Calculated properties

r2SCAN run on low-density a-InGaZnO4 model with ρ = 5.24 g·cm⁻³, In atom (bonded to 5 O; 3.58 Å from the defect) at interstitial H (charge +1; as a hydroxyl; nearest metals Zn at 2.4 Å, Zn at 2.5 Å, In at 2.7 Å, Ga at 3.5 Å and In at 3.6 Å) (remark: such values missed their lab check, which had only other elements; a learned potential made the glass) finished: ¹¹⁵In quadrupolar coupling constant C_Q = 325 MHz, quadrupolar asymmetry parameter η_Q = 0.69